copper zinc tin sulphide (Cu2ZnSnS4) [I-4, #82], Bi incorporated on the Cu sublattice (site 1 of 2), 1 out of 10 | PBEsol | substitution energy: 2.6 eV
Ti5MnIr6 [Immm, #71], Pt incorporated on the Ir sublattice (13-fold site), 1 out of 12 | HSE06 (remark: doubtful) | substitution energy: 0.1 eV
NiAuSn6 [C2/m, #12], Pb incorporated on the Sn sublattice (site 3 of 4), 1 out of 24 | AM05 (remark: doubtful: it includes the strain energy of another functional's geometry) | substitution energy: 0.3 eV
ZrTa3C4 [Pmmm, #47], Ti incorporated on the Zr sublattice, 1 out of 4 | PET-MAD-S 1.6 (machine-learned potential) | substitution energy: -0.2 eV
Zr5InPb3 [P63/mcm, #193], Zn incorporated on the In sublattice, 1 out of 4 | r²SCAN+rVV10 (remark: doubtful: it includes the strain energy of another functional's geometry) | substitution energy: -0.2 eV
A15 trichromium silicide, Mg incorporated on the Si sublattice, 1 out of 8 | OFR2 | substitution energy: 3.6 eV
Sr2ScSbO6 [C2/m, #12], Bi incorporated on the Sb sublattice, 1 out of 4 | PBEsol | substitution energy: 2.8 eV
LaAg3Al2 [P6/mmm, #191], Si incorporated on the Al sublattice, 1 out of 12 | PBEsol | substitution energy: 0.3 eV